DFT results

1. monoclinic VO(HPO₄)·2H₂O (P2₁/c, no. 14): HSE06 calculated Eg 3.5 eV
2. orthorhombic BaH₂ (Pnma, no. 62): HSE06 calculated Eg 3.8 eV
3. triclinic C₅H₇CdCl₂N₃O₃ (P-1, no. 2): HSE06 calculated Eg 3.2 eV
4. cubic RbLi₄Ag₃F₁₂ (Im-3, no. 204): r²SCAN calculated Eg 0.0 eV